{"compound": "Si(111)-H (one H per top Si atom) with Cl substituted for H at 5.2 nm⁻²", "system": "one impact of a neutral 25 eV Ar atom, normal incidence, b(Cl) = 1.16 Å and b(Si) = 1.16 Å, with Cl 2.0 Å above and Si 0.1 Å below the top, T_s = 0 K", "method": "PBEsol molecular dynamics", "remark": "not checked against measurements; one trajectory, not a mean", "number of the slab's bonds left broken between the atoms that remain, after relaxing": 2, "newly formed bond count in the slab among the atoms that remain, after relaxation": 2}